Computed values

Calculations on the (100) V2MoO6 surface [P42/mnm] (d_slab = 4.7 Å) with DFT (r2SCAN) yield a CBM depth below vacuum of 5.40 eV.
With HISS+SOC, we obtain for a 2D form of In4Se3S (remark: doubtful) a CBM depth below vacuum of 4.16 eV.
Calculations on a sheet of Na2HfI6 [R-3] (3 layers) with rev-vdW-DF2 yield a CBM depth below vacuum of 4.28 eV.
With HSE06@PBE, we obtain for the (10-11) surface of CaZn2P2 [P-3m1] (12.3 Å film) a CBM depth below vacuum of 3.47 eV.
Calculations on the (11-20) CaHgBr2 surface [R-3m] (d_slab = 4.1 Å) with r2SCAN+SOC yield a CBM depth below vacuum of 2.32 eV.
With DFT (r2SCAN), we obtain for the (001) Pb2CdS3 surface [Immm] (d_slab = 18.2 Å) a CBM depth below vacuum of 3.60 eV.
Calculations on the (11-20) ScSH surface [P-6m2] (d_slab = 5.2 Å) with r2SCAN+D3(BJ)-ATM yield a CBM depth below vacuum of 3.67 eV.
Calculations on the (100) Mg2Cd3STe4 surface [Imm2] (d_slab = 6.7 Å) with PBEsol+D3(BJ) yield a CBM depth below vacuum of 3.40 eV.